formula  space group  case  method  remark  result
Ni at the coincidence interface of Rh(111) with N-terminated WC-type TaN(0001)  -  substituting on the most open Rh site, one solute atom per 1.00 nm², matched at 16:13 surface cells, rotated by 13.9°, TaN strained by 1.5% and 1.5%  r2SCAN  not checked against measurements; an idealized interface, with no sites tried inside the TaN  segregation energy relative to a substitutional site in bulk Rh (negative = favorable segregation) -0.04 eV
CoSi2  Fm-3m  added Ir atom, in a Co site, the original Co pushed off it  r2SCAN  -  defect relaxation volume (192-site supercell) 11.1 Å3; minimum interatomic distance between the defect atom and Si 2.42 Å; Q_Bader(Ir), defect atom -2.61 e
bare GaAs (110) substrate  -  intact adsorbed AlMe2Cl, at a coverage of 0.74/nm²  r²SCAN on r²SCAN+rVV10 geometries  -  vacuum-level shift upon adsorption (vs. the adsorbate-free surface) 0.03 eV
Co  P63/mmc  cleavage through a sheet of Ca on Co sites in the (0001) plane, calcium sheet concentration 4.78/nm², equivalent to 1 in every 4 primitive planar cells, neutral supercell, split at an interlayer distance of 1.98 Å  PBEsol  -  tensile stress across the cleavage plane when rigidly opened by 2.2 Å 5.83 GPa
hydrogen-terminated Si(001)-2×1 surface  -  reaction Ga(CH3)3(g) + H* → Ga(CH3)2* + CH4(g) (exchange with a surface group; the two bonds swap partners) at a surface Ge atom next to Si, 2.36 nm² supercell  HSE06-D3(BJ)//r²SCAN+rVV10  not checked against measurements  reactant Ead (negative for exothermic adsorption) -0.54 eV; E(separated products) − E(separated reactants) -1.25 eV; energy change on going from infinitely separated reactants to surface-bound products, before any desorb -1.43 eV; desorption energy of the gaseous byproduct 0.17 eV
dissociation of adsorbed CH2CH into C2H2* and H* on Al-terminated Ni2Al3(10-11)  -  -  r²SCAN+rVV10//rev-vdW-DF2  not checked against measurements  ΔEr (each adsorbed species calculated separately) -0.28 eV
β-Si3N4(10-10) with 4.5 NH2 and 4.5 NH per nm²  -  etch step (*N)2Si(OH)2 + H2O(g) → (*N)Si(OH)3 + *NH (H2O breaking the Si-N back bond, with a neighbouring group of the surface as the proton's relay; once the site has reacted with 1 H2O), 1.32 nm² cell  r²SCAN+rVV10  this method missed its lab check on barriers  activation barrier relative to the adsorbed reactants 1.84 eV; barrier height relative to the separated reactants 1.17 eV; reverse barrier height 1.53 eV
Si(111):OH (one OH bound to each first-layer Si)  -  etch step (*Si)3Si(OH) + HF(g) + HF(g) → (*Si)3SiF + HF(g) + H2O(g) (HF replacing OH, with a second HF as the proton's relay), 1.15 nm² surface cell  transition-state theory on HSE06-D3(BJ)//r²SCAN+rVV10 with a ωB97M-V cluster correction  r2SCAN+rVV10 missed its lab check on barriers; a higher saddle may lie on the way; the products lie above the transition state  log10 of the rate constant in s⁻¹ for reaction from the adsorbed state at 25 °C -6.1; log10 of the rate constant in s⁻¹ for reaction from the adsorbed state at 250 °C 2.0; log10 of the rate constant in s⁻¹ for reaction from the adsorbed state at 600 °C 6.3
a regular Sn-Al bond with added F near the interface of amorphous Al2O3 on SnO(001)  -  0.7 Å into the SnO from interface 1  HISS  one site in one model; shallow levels aren't counted; the passivant doesn't stay bonded at the defect  stable charge state for EF from EV to EC in SnO -1 e
Al6Re  Cmcm  Al-rich by 0.2 at.%  PBEsol + dilute-defect thermodynamics  the same calculation in r2SCAN missed its lab check on diffusion in compounds; a lower path may exist; may not be converged with the cell's size  effective diffusion activation energy, Re vacancy mechanism, c direction, 300 °C, including vacancy formation and migration 4.33 eV
In-Ga-Zn oxide (amorphous, 2:3:1 metal atomic ratio)  -  Zn atom (bonded to 5 O at 2.02 to 2.33 Å), quenched structure 6, no defects  r²SCAN with semicore states  such values missed their lab check; a learned potential made the glass  QCC C_Q for Zn-67 15.5 MHz
indium zinc oxide (amorphous, 2 In per 1 Zn)  -  O atom (bonded to 2 In and 2 Zn; 3.02 Å from the defect) at two interstitial H from a split H2 (charge 0; as one H on metal and a hydroxyl; the metals nearest to either H are Zn at 1.6 Å, Zn at 2.4 Å, In at 2.5 Å, Zn at 2.6 Å and In at 2.7 Å)  LAK on r²SCAN geometries  such values missed their lab check; a learned potential made the glass  oxygen-17 quadrupolar coupling C_Q -2.01 MHz
zinc-blende ZnS  F-43m  vacancy of S next to a vacancy of S, charge +2, atom: S with 4 Zn at 2.26 to 2.42 Å, 3.8 Å from the defect  PBEsol ΔSCF on r²SCAN geometries  such values missed their lab check, which had only other elements  S 2p binding energy shift with respect to the pristine bulk 0.99 eV
the reaction Ta(CH3O)4(NH3)* → Ta(CH3O)4* + NH3* on N-terminated ε-TaN(10-11)  -  -  optB88-vdW//rev-vdW-DF2  the same calculation in rev-vdW-DF2 missed its lab check  activation barrier relative to the adsorbed reactant 0.64 eV
non-crystalline La2Hf2O7  -  reaction Hf-O + H2O → Hf-OH + H-O of one molecule with one Hf-O bond, one scissile bond (2.03 Å, chosen for a low TS), attacked Hf center bound to 6 O, leaving-group O to 1 Hf and 3 La at 87°, 95° and 96° to the scissile bond  PBE0-D3(BJ) on r²SCAN+rVV10 geometries  a learned potential made the glass; the molecule falls apart with no barrier; the attacked bond doesn't fully break  theoretical Γ-point band gap of the product supercell 6.05 eV
reaction Sc(Me-amd)3(g) + 3 AlH3(N(CH3)3)(g) → Al3Sc(s) + 3 N(CH3)3(g) + 3 CH3CHNCH3(g) + 3 HCN(g) + 6 H2(g)  -  Me-amd: N,N'-dimethylacetamidinate  r²SCAN+rVV10//rev-vdW-DF2  this method missed its lab check, putting depositions too far uphill  ΔG at 300 °C with each gas at 1 bar -0.51 eV
Si2CN4  Aea2  substitutional Li on the Si site (LiSi)  DD-RSH-CAM  -  nearest-neighbour Li–N distance, charge state +3 1.83 Å; Li off-site displacement, q = +3 2.85 Å; nearest-neighbour Li–N distance, charge state 0 1.87 Å; Li off-site displacement, q = 0 0.16 Å; nearest-neighbour Li–N distance, charge state -1 1.90 Å; Li off-site displacement, q = -1 0.18 Å
In-Ga-Zn oxide (amorphous, 3:2:1 metal atomic ratio)  -  In atom (bonded to 5 O; 3.67 Å from the defect) at an O vacancy (charge 0; the missing O was bonded to 3 In and 1 Zn; nearest metals In at 1.9 Å, Zn at 1.9 Å, In at 2.1 Å, In at 3.2 Å and Zn at 3.5 Å)  r2SCAN  such values missed their lab check, which had only other elements; a learned potential made the glass; it may ionize in a larger cell  indium-115 quadrupolar coupling C_Q -107 MHz; EFG asymmetry parameter η 0.63
indium gallium oxide (amorphous, 1 In per 5 Ga)  -  O atom (bonded to 1 In and 2 Ga; 2.29 Å from the defect) at interstitial H (charge -1; as a hydroxyl; nearest metals Ga at 2.4 Å, Ga at 2.7 Å, In at 2.7 Å, Ga at 2.8 Å and In at 3.2 Å)  LAK on r²SCAN geometries  such values missed their lab check; a learned potential made the glass; it may ionize in a larger cell; metals trap two of the electrons, and in HSE06 such forms are almost never as stable as charge +1  oxygen-17 quadrupolar coupling C_Q 4.31 MHz
adsorbed oxygen atoms on the Al-terminated D0₂₃-ZrAl3(110) surface  -  surface cell area 1.47 nm²  r²SCAN+rVV10//rev-vdW-DF2  not checked against measurements; the surface itself rearranges; at best metastable in rev-vdW-DF2; lies above a mixture of thinner and denser layers in rev-vdW-DF2  ΔEf per adsorbate at 10.2 nm^-2 vs. O2(g), mean -4.53 eV; ΔEf per adsorbate at 14.3 nm^-2 vs. O2(g), mean -4.58 eV
indium zinc oxide (amorphous, 1 In per 5 Zn)  -  Zn atom (neighbours O at 1.90, 1.95, 1.97 and 2.04 Å; nearest metal Zn at 2.68 Å), quenched structure 6, no defects  r²SCAN ΔSCF  not checked against measurements; a learned potential made the glass  Zn 2p core-level binding energy shift relative to the Zn average in the defect-free film -0.21 eV
cubic Y2O3  Ia-3  complex of substitutional Ca on the Y site and H in an interstitial position (Ca_Y–H_i), charge -1, spin 1/2, on the Y site with 6 O at a mean 2.28 Å, about C1 symmetry, nucleus: Y with 6 O at 2.24 to 2.33 Å and 1 H at 2.32 Å, 2.32 Å from the atom with the most spin  r²SCAN on HSE06 geometries  this charge is never the stable one; the isotropic part lacks core polarization  isotropic HFCC of ⁸⁹Y 9.30 MHz; A_dip(⁸⁹Y) (A∥ = A_iso + 2A_dip) -0.32 MHz
cubic GaSb  -  H in an interstitial position (H_i), q = -1  r²SCAN + T-matrix  not checked against measurements; the defect's scattering is probably a little low; a charged defect's resonance can depend on the cell's size  ν_res, lowest resonant scattering frequency of phonons, sharp or broad, from phase shifts 2.6 THz
CdTe (F-43m) with Sb on 3.12% of the Te sites (4.5×10²⁰ cm⁻³)  -  periodic array of neutral dopants, at the undoped r2SCAN+rVV10 lattice, no spin-orbit coupling  TASK on r²SCAN geometries  not checked against measurements  Fermi level depth below the valence band maximum (undoped host, rigid-band approximation, same hole concentration) 0.127 eV; Fermi-level DOS of the undoped crystal in the rigid-band approximation (RBA) at the same hole density p 5.4e+21 per eV per cm³